Computed values

H2O adsorbed on a full inhibitor layer of 1,2,4-triazole (bound by triazole + OH* → C2H2N3* + H2O; 4.2 per nm²) on amorphous HfO2 with 6.7×10¹⁴ OH/cm² (1.19 nm² cell) was studied in r2SCAN+rVV10 (remark: one patch of a glass that a learned potential made), where its shortest distance from the molecule's O to the surface's Hf equals 2.41 angstrom, its shortest distance from the molecule's H to the surface's O equals 1.80 angstrom and its net charge of the adsorbed molecule by Bader charge analysis equals -0.01 e.